DFT results

Formula  Space group  Theory  Remark  Formation energy [eV/atom]
Cu₂MoO₄  Fd-3m, cubic  DFT (PBEsol)  -  -1.19
La₂NiSb  Pnma, orthorhombic  SevenNet-0 (machine-learned potential)  -  -0.82
MoMnOsZn  F-43m, cubic  TM  doubtful: it includes the strain energy of another functional's geometry  0.12
SiTe2  I4/mcm  MACE-MPA-0 (machine-learned potential)  -  0.30